Simulation summary

According to rev-vdW-DF2, the RhCl(CO)2* fragmentation step giving RhCl(CO)* + CO* on an Rh(100) slab (remark: it probably has a faster way to split) has a stretched Rh-C bond length in the TS geometry (bond breaking) of 2.43 Å, an absolute value of the transition-state imaginary frequency, frozen slab of 127 cm^-1, a net Bader charge of the adsorbate at the transition state of -0.56 e and a ΔZPE‡ (forward) of -0.01 eV.